First-principles data

According to rev-vdW-DF2, a N(CH3)2 overlayer on Al-terminated D023-ZrAl3(110) (periodic surface cell of 1.47 square nanometres) has a work function (0.7 per nm²) of 3.85 eV, a mean Bader charge per adsorbate (0.7 per nm²) of -0.92 e, a work function (1.4 per nm²) of 3.55 eV, a mean Bader charge per adsorbate (1.4 per nm²) of -0.93 e, a work function (2.0 per nm²) of 3.30 eV and a mean Bader charge per adsorbate (2.0 per nm²) of -0.94 e.